1. lead cadmium sulfide PbCd₂S₃ [Imm2], +4.5% strain applied along the [001] axis: DFT (r2SCAN) longest center-to-vertex distance in the S coordination polyhedron 2.809 Å, average transverse strain -1.958 %
2. Ag2Al2Se2TeS [P1], at 2 GPa: DFT (r2SCAN) longest center-to-vertex distance in the S coordination polyhedron 2.530 Å, volume change -3.914 %
3. CuBiS2 [Pnma], at 1.5 GPa: DFT (r2SCAN) longest center-to-vertex distance in the S coordination polyhedron 2.562 Å, volume change -2.485 %
4. lanthanum yttrium thallium sulfide LaYTl₂S₄ [P2/m], ε_biax = +2.4% in the (001) plane: DFT (r2SCAN) longest center-to-vertex distance in the S coordination polyhedron 3.353 Å, strain perpendicular to the (001) plane -2.042 %
5. Zn6SeSTe4 [I222], -1.6% biaxial strain in the (010) plane: hybrid DFT (HSE06) longest center-to-vertex distance in the S coordination polyhedron 2.442 Å, strain perpendicular to the (010) plane 1.305 %
6. SrCa₂SSe₂ [Immm], ε_biax = -1.2% in the (001) plane: DFT (r2SCAN) longest center-to-vertex distance in the S coordination polyhedron 2.951 Å, strain perpendicular to the (001) plane 0.751 %
7. Cu₂CdSnS₂Se₂ [C2], ε_biax = +0.75% in the (001) plane: DFT (r2SCAN) longest center-to-vertex distance in the S coordination polyhedron 2.563 Å, strain perpendicular to the (001) plane -0.837 %
8. NaAgHgGeSSe3 [P1], +2% biaxial strain in the (010) plane: hybrid DFT (HSE06) longest center-to-vertex distance in the S coordination polyhedron 2.701 Å, strain perpendicular to the (010) plane -2.560 %
9. Mg₆SSe₂Te₃ [Pm], ε_biax = +2.4% in the (100) plane: DFT (r2SCAN) longest center-to-vertex distance in the S coordination polyhedron 2.559 Å, strain perpendicular to the (100) plane -2.363 %
10. Cd₂Zn₄SeS₅ [P1], +2% strain applied along the [001] axis: DFT (r2SCAN) longest center-to-vertex distance in the S coordination polyhedron 2.556 Å, average transverse strain -0.635 %
11. SbS₂ [C2/m], ε_biax = +0.5% in the (001) plane: r2SCAN+D3(BJ) longest center-to-vertex distance in the S coordination polyhedron 2.726 Å, strain perpendicular to the (001) plane -0.232 %
12. nickel palladium sulfide Ni₂PdS₄ [Cmmm], at p = 6 GPa: DFT (r2SCAN) longest center-to-vertex distance in the S coordination polyhedron 2.359 Å, volume change -5.746 %
13. lanthanum gold sulfide La₃AuS₆ [P1̄]: hybrid DFT (HSE06) longest center-to-vertex distance in the S coordination polyhedron 2.893 Å
14. silver manganese indium sulfide AgMnInS₃ [P1], ε_biax = +1% in the (001) plane: DFT (PBEsol) longest center-to-vertex distance in the S coordination polyhedron 2.529 Å, strain perpendicular to the (001) plane -1.078 %
15. sodium lithium beryllium sulfide NaLi₃Be₂S₄ [Cm], at p = 4 GPa: hybrid DFT (HSE06) longest center-to-vertex distance in the S coordination polyhedron 2.122 Å, volume change -7.329 %
16. Sr2H4SeS3 [Cm], -3% uniaxial strain along [001]: r2SCAN+D3(BJ) longest center-to-vertex distance in the S coordination polyhedron 1.342 Å, average transverse strain 1.195 %
17. HgZnSTe [I2₁2₁2₁], -0.75% strain applied along the [001] axis: DFT (r2SCAN) longest center-to-vertex distance in the S coordination polyhedron 2.608 Å, average transverse strain 0.299 %
18. SnPtS₂TeSe [C2/m], +1.2% strain applied along the [010] axis: r2SCAN+D3(BJ) longest center-to-vertex distance in the S coordination polyhedron 2.631 Å, average transverse strain -0.556 %
19. Mg₂Cd₂STe₃ [Cm], ε_biax = -2.4% in the (001) plane: DFT (r2SCAN) longest center-to-vertex distance in the S coordination polyhedron 2.591 Å, strain perpendicular to the (001) plane 2.888 %
20. magnesium vanadium sulfide MgV₂S₆ [C2/m], ε_biax = -1.5% in the (001) plane: DFT (r2SCAN) longest center-to-vertex distance in the S coordination polyhedron 2.739 Å, strain perpendicular to the (001) plane 1.265 %
21. MgZnSeS [P1], ε_biax = +1.2% in the (001) plane: DFT (r2SCAN) longest center-to-vertex distance in the S coordination polyhedron 2.511 Å, strain perpendicular to the (001) plane -1.052 %
22. Sn₅S₂Te₃ [Cm], ε_biax = +1% in the (001) plane: DFT (PBEsol) longest center-to-vertex distance in the S coordination polyhedron 3.038 Å, strain perpendicular to the (001) plane -0.941 %
23. potassium thorium copper sulfide K₂ThCu₂S₄ [C2/m], at p = 3 GPa: hybrid DFT (HSE06) longest center-to-vertex distance in the S coordination polyhedron 2.400 Å, volume change -6.333 %
24. MnP-type VS, ε_biax = +1% in the (001) plane: DFT (PBEsol) longest center-to-vertex distance in the S coordination polyhedron 2.466 Å, strain perpendicular to the (001) plane -0.888 %